Calculations on CaCuCl6 in R-3 with vdW-DF-C09 (remark: doubtful: it includes the strain energy of another functional's geometry) yield a formation energy per atom of -1.2 eV atom⁻¹.

With HSE, we obtain for TaRu7 in Fm-3m (remark: doubtful: it includes the strain energy of another functional's geometry) a formation energy per atom of -0.1 eV atom⁻¹.

Calculations on Sc3Te2Se2 in C2/m with r2SCAN+rVV10 yield a formation energy per atom of -1.7 eV atom⁻¹.

With LDA, we obtain for Nb4Ir3Pt in P2/m (remark: doubtful: it includes the strain energy of another functional's geometry) a formation energy per atom of -0.6 eV atom⁻¹.

Calculations on BaSn2Te3 in P-3m1 with GGA-PBEsol yield a formation energy per atom of -0.7 eV atom⁻¹.

With GGA-PBEsol, we obtain for LiAgCrO4 in I-4 a formation energy per atom of -1.6 eV atom⁻¹.

With SevenNet-l3i5 (machine-learned potential), we obtain for Hg5Se3Te2 in Imm2 a formation energy per atom of -0.2 eV atom⁻¹.

Calculations on Nb3W2Mo2 in R-3m with PET-OMat-S (machine-learned potential) yield a formation energy per atom of -0.1 eV atom⁻¹.

Calculations on MgTiCdGa in Pmmm with HSE (remark: doubtful: it includes the strain energy of another functional's geometry) yield a formation energy per atom of -0.2 eV atom⁻¹.

Calculations on Al4N3P in R3m with r2SCAN+rVV10 yield a formation energy per atom of -1.2 eV atom⁻¹.

With GGA-PBEsol, we obtain for Zr2Co3NiSi4 in C222 a formation energy per atom of -0.9 eV atom⁻¹.

Calculations on La2FeAlSe6 in Fm-3m with AM05 (remark: doubtful: it includes the strain energy of another functional's geometry) yield a formation energy per atom of -0.9 eV atom⁻¹.